Computed values

Compound & Symmetry & Case & Method & Remark & Substitution energy E$_{sub}$ [eV] \\
\hline
BaHf$_2$O$_5$ & C2/m, no. 12 & Pb-for-Ba substitution (12-fold site), 1 out of 6 & r2SCAN & - & 4.5 \\
half-Heusler TaCoSn & F$\bar{4}$3m, no. 216 & P-for-Sn substitution, 1 out of 8 & HSE06 & doubtful: it includes the strain energy of another functional's geometry & -0.2 \\
chalcopyrite CuGaTe$_2$ & I$\bar{4}$2d, no. 122 & Pb-for-Ga substitution, 1 out of 8 & PBEsol & - & 1.1 \\
La$_5$CuBi$_3$ & P6$_3$/mcm, no. 193 & Ag-for-Cu substitution, 1 out of 4 & r2SCAN & - & -0.3 \\
MgCu2SnSe4 & Pmn21 & Zn substituting for Cu, 1 in 8 & PBEsol & - & -0.2 \\
Mo$_2$Co$_2$Ni$_3$Si$_8$ & R3m, no. 160 & As-for-Si substitution (site 6 of 8), 1 out of 24 & r²SCAN+SOC & doubtful: it includes the strain energy of another functional's geometry & 0.3 \\
Ta$_2$Nb$_4$As$_3$P$_3$ & P1, no. 1 & Zr-for-Nb substitution (site 3 of 4), 1 out of 16 & r²SCAN+SOC & doubtful: it includes the strain energy of another functional's geometry & -0.5 \\
La$_4$Ge$_2$As & I$\bar{4}$2d, no. 122 & Si-for-Ge substitution, 1 out of 8 & LDA & doubtful: it includes the strain energy of another functional's geometry & 0.4 \\
KAgSe & P4/nmm, no. 129 & Pb-for-Ag substitution, 1 out of 8 & LDA & doubtful: it includes the strain energy of another functional's geometry & 1.2 \\
1T-PtSe$_2$ & - & In-for-Pt substitution, 1 out of 9 & rev-vdW-DF2 & - & 0.4 \\
Mg$_3$HgS$_4$ & P$\bar{4}$3m, no. 215 & Na-for-Mg substitution, 1 out of 12 & PET-OMAD-S (machine-learned potential) & - & 1.8 \\
ScTaFe$_4$ & F$\bar{4}$3m, no. 216 & Nb-for-Ta substitution, 1 out of 4 & PBEsol & - & 0.1 \\